DFT results

Within r2SCAN, AlAs (F-43m) with Cd on 3.12% of the Al sites (6.8×10²⁰ cm⁻³) (periodic array of neutral dopants, at the undoped r2SCAN lattice) (remark: not checked against measurements) is found to have a spin–orbit coupling (SOC) contribution to the depth of EF below the valence band top for the pure host with rigid bands at the same hole density of 0.077 eV.
Within r2SCAN, AlP (F-43m) with Zn on 1.56% of the Al sites (3.8×10²⁰ cm⁻³) (periodic array of neutral dopants, at the undoped r2SCAN lattice) (remark: not checked against measurements) is found to have a spin–orbit coupling (SOC) contribution to the depth of EF below the valence band top for the pure host with rigid bands at the same hole density of 0.019 eV.
Zn2SnO4 (P4122) with Zr on 6.25% of the Zn sites (1.5×10²¹ cm⁻³) (periodic array of neutral dopants, site beside 6 O, at the undoped r2SCAN lattice, site symmetry 2) was studied in r2SCAN (remark: not checked against measurements; another form is close in energy, and other methods may prefer it), where its spin-orbit correction to the Fermi energy measured from the conduction band minimum of the undoped host with rigid bands at the same electron density equals -0.001 eV.
Within r2SCAN on r2SCAN+rVV10 geometries, 2H-MoS2 (P63/mmc) with 12.5% of the Mo atoms replaced by Zr (2.3×10²¹ cm⁻³) (bulk layered crystal, periodic array of neutral dopants, at the undoped r2SCAN+rVV10 lattice) (remark: not checked against measurements) is found to have a spin–orbit coupling (SOC) contribution to the depth of EF below the valence band top for the pure host with rigid bands at the same hole density of 0.000 eV.